{"compound": "Pb4SrSe5", "space_group": "Immm, no. 71", "method": "BEEF-vdW", "volume [Å³ per atom]": 31.2}